DFT results

| crystal | space group | system | functional | formation energy [eV] |
|---|---|---|---|---|
| As2Te2S | R-3m | neutral V_S defect, sulfur chemical potential at its upper limit | r²SCAN+rVV10 | 1.85 |
| Ba2ZnN2 | I4/mmm | neutral Zn vacancy, Zn-rich | r2SCAN | 1.50 |
| GaGeS | P-3m1 | neutral V_S defect, sulfur chemical potential at its upper limit | r²SCAN+rVV10 | 3.61 |
| Cs3NaAu3 | C2/m | neutral Na vacancy, Na-rich | r2SCAN | 0.34 |
| BeCu2GeS4 | I-42m | neutral V_Cu defect, copper chemical potential at its upper limit | r2SCAN | 0.46 |
| CaMg2Bi2 | P-3m1 | neutral Mg vacancy, Mg-rich | r2SCAN | 1.86 |
| epsilon-Ag2V4O11 | C2/m | neutral O vacancy, O-rich | r²SCAN+rVV10 | 1.74 |
| V5Ga2C3 | R-3m | neutral C vacancy, C-rich | r2SCAN | 1.22 |
| ZnCd7Te8 | F-43m | neutral V_Cd defect, cadmium chemical potential at its upper limit | r²SCAN+rVV10 | 2.67 |
| InHg2AgS4 | I-42m | neutral V_Ag defect, silver chemical potential at its upper limit | r²SCAN+rVV10 | 0.98 |
| PdRh2Se4 | Fd-3m | neutral Se vacancy, Se-rich | r²SCAN+rVV10 | 2.79 |
| CdSc2Se4 | Fd-3m | neutral Se vacancy, Se-rich | r2SCAN | 2.87 |
| Hg2GeTe4 | I-4 | neutral V_Te defect, tellurium chemical potential at its upper limit | r2SCAN | 1.13 |
| NbTi3N4 | Pm-3m | neutral V_N defect, nitrogen chemical potential at its upper limit | r2SCAN | 2.53 |
| Ba2La2Se5 | Pnma | neutral La vacancy, La-rich | r2SCAN | 7.55 |
| InGd3Si | Cmmm | neutral V_In defect, indium chemical potential at its upper limit | r2SCAN | 1.96 |
| AlPt3Ni12 | P4/mmm | neutral V_Ni defect, nickel chemical potential at its upper limit | r2SCAN | 1.26 |
| GaCu3S4 | I-42m | neutral V_S defect, sulfur chemical potential at its upper limit | r2SCAN | 1.84 |
| GaPt2U | Pnma | neutral V_U defect, uranium chemical potential at its upper limit | r2SCAN | 3.01 |
| SnZnAg2SeS3 | Cm | neutral V_Se defect, selenium chemical potential at its upper limit | r²SCANh | 1.63 |
| Y2SiSe | I41/amd | neutral V_Se defect, selenium chemical potential at its upper limit | r²SCAN+rVV10 | 4.95 |
| AlGa2InO6 | Cm | neutral V_O defect, oxygen chemical potential at its upper limit | r2SCAN | 4.19 |
| CaLaPd2In4 | Amm2 | neutral La vacancy, La-rich | r2SCAN | 2.57 |
| SrCaInN | Cmcm | neutral N vacancy, N-rich | r2SCAN | 1.42 |